First-principles data

- MgCN2 [C2/m]: rev-vdW-DF2 mean distance from the Mg site to its 2 nearest neighbours 2.203 Å
- Mg3HfSe2Br6 [P21/c]: PBEsol mean distance from the Mg site to its 2 nearest neighbours 2.521 Å
- C2H6Mg [P21/c]: r²SCAN+D3(BJ) mean distance from the Mg site to its 2 nearest neighbours 2.195 Å
- ZnMg2S2Se [C2]: PBEsol mean distance from the Mg site to its 2 nearest neighbours 2.567 Å